Computed values

When Fe₈Pt₂NiPd (space group C2/m, No. 12) is calculated with mBEEF, the total magnetic moment per atom is 2.08 μB/atom.
When Zr₃IrGa₅ (space group P6̄2m, No. 189) is calculated with HISS, the theoretical energy gap is 0.00 eV.
We ran r2SCAN+SOC on BaPdCuGa₂ (space group P4/nmm, No. 129) and found that its electronic density of states near the Fermi level (within about 0.2 eV) is 0.449 states/eV per atom.
We ran r2SCAN+D3(BJ)-ATM on a (001)-oriented surface of LaO (space group I4̄3m, No. 217) (slab thickness = 11.1 Å) and found that its work function is 2.38 eV.
We ran DFT-r2SCAN on a (110)-oriented surface of C49-TiSi₂ (slab thickness = 17.0 Å) and found that its nearest-neighbor distance averaged over all atoms is 2.471 angstrom, its z_max − z_min of the slab's atomic positions is 15.93 angstrom and its separation of the closest pair of atoms is 2.371 angstrom.
We ran DFT-PBEsol on K₂LiScCl₆ (space group I4/m, No. 87) (remark: doubtful) and found that its CBM effective mass is 2.85 m₀.
When a Si atom occupying a P lattice site (Si_{P}) in BeGePAs (space group I2₁2₁2₁, No. 24) (1 out of 16) is calculated with PET-OMat-S (machine-learned potential), the substitution energy is 1.32 eV.
When a slab model of the (110) surface of TiFe₂Rh (thickness ≈ 8 Å, Co substituted for the outermost Fe) is calculated with DFT-r2SCAN (remark: doubtful), the total magnetic moment per atom is 1.03 μB/atom.
When Sr₂CaNi₇B₂ (space group C2/m, No. 12) is calculated with rev-vdW-DF2, the electronic density of states near the Fermi level (within about 0.4 eV) is 0.390 states/eV per atom.
When a neutral Ta-site vacancy (V_{Ta}) in Ti₂TaNbC₃ (space group R3m, No. 160) (supercell of 28 atoms) is calculated with mBEEF, the electronic density of states near the Fermi level (within about 0.4 eV) is 0.488 states/eV per atom.
When TbRu₂P₂ (space group I4/mmm, No. 139) is calculated with DFT-PBEsol, the atomic volume is 15.2 Å³ per atom.
We ran DFT-HSE06 on Zr₃Ti₂NbNi₉ (space group Cm, No. 8) and found that its electronic density of states near the Fermi level (within about 0.4 eV) is 0.596 states/eV per atom.
When a (112̄0)-oriented surface of Hf₄AlC₂Se (space group P6̄m2, No. 187) (slab thickness = 8.3 Å) is calculated with DFT-PBEsol, the electronic density of states near the Fermi level (within about 0.2 eV) is 0.558 states/eV per atom.
We ran DFT (LDA) on Ti substituting for La in LaAlB2O6 (space group R-3) (1 in 4) and found that its theoretical width of the largest electronic gap close to E_F is 2.913 eV and its theoretical energy separation between the highest filled and lowest empty states is 0.000 eV.
When a Ti atom occupying a Sn lattice site (Ti_{Sn}) in Co2Si-type Pd₂Sn (1 out of 8) is calculated with HISS, the electronic density of states near the Fermi level (within about 0.4 eV) is 0.298 states/eV per atom.
When RbAgSe3 (space group C2/c) is calculated with HSEsol, the theoretical width of the largest electronic gap close to E_F is 1.200 eV and the theoretical energy separation between the highest filled and lowest empty states is 1.200 eV.